{"formula": "Ta", "sg": "Im-3m", "case": "under a constant hydrostatic tension of 2 GPa, in tension along [100], other stresses relaxed, stress and strain counted from the hydrostatic state", "xc": "r²SCAN", "bond length d of the most stretched Ta–Ta pair at a tensile strain of 0% [Å]": 3.314, "bond length d of the most stretched Ta–Ta pair at a tensile strain of 1% [Å]": 3.347, "bond length d of the most stretched Ta–Ta pair at a tensile strain of 2.5% [Å]": 3.397, "bond length d of the most stretched Ta–Ta pair at a tensile strain of 5% [Å]": 3.480, "bond length d of the most stretched Ta–Ta pair at a tensile strain of 7.5% [Å]": 3.563, "bond length d of the most stretched Ta–Ta pair at a tensile strain of 10% [Å]": 3.645}